{"formula": "HfWTi2O8", "sg": "Pm, monoclinic", "case": "+1% (001) biaxial strain, out-of-plane dimension fixed", "xc": "DFT-PBE", "remark": "doubtful", "mean density of states in a window of roughly ±0.4 eV centred on EF [states/eV per atom]": 0.434}
{"formula": "Ga6SbBi5", "sg": "Pmm2, orthorhombic", "case": "+2.4% uniaxial deformation along [100], cell otherwise fixed", "xc": "DFT (LDA)", "mean density of states in a window of roughly ±0.4 eV centred on EF [states/eV per atom]": 0.115}
{"formula": "WMoS3O", "sg": "Imm2, orthorhombic", "xc": "TPSS", "remark": "doubtful: the cells may differ in a second way, such as a distortion that only some of them made, so their differences needn't come from the stated change", "mean density of states in a window of roughly ±0.4 eV centred on EF [states/eV per atom]": 0.530}
{"formula": "ZrSi7C4Ge4", "sg": "P3m1, trigonal", "xc": "DFT-PBEsol", "mean density of states in a window of roughly ±0.4 eV centred on EF [states/eV per atom]": 0.343}
{"formula": "Zr5TiN6", "sg": "C2/m, monoclinic", "case": "uniaxial [001] strain of +1.5%", "xc": "DFT-PBEsol", "mean density of states in a window of roughly ±0.4 eV centred on EF [states/eV per atom]": 0.361, "strain energy [meV atom⁻¹]": 2.734, "σ (uniaxial, tension positive) [GPa]": 5.289}
{"formula": "Cu3V2Sb4", "sg": "P63/mmc", "xc": "DFT-PBE", "mean density of states in a window of roughly ±0.4 eV centred on EF [states/eV per atom]": 0.465}
{"formula": "Th5Sb3", "sg": "P63/mcm", "case": "at 4 GPa", "xc": "DFT (r2SCAN)", "mean density of states in a window of roughly ±0.4 eV centred on EF [states/eV per atom]": 1.004}
{"formula": "ZrMn6Al3As3", "sg": "P-6m2, hexagonal", "case": "ε_biax = +3% in the (0001) plane", "xc": "SCAN", "mean density of states in a window of roughly ±0.4 eV centred on EF [states/eV per atom]": 0.412, "spin polarization near the Fermi level [%]": -20.12, "maximum atom-resolved spin moment [Bohr magnetons]": 2.504}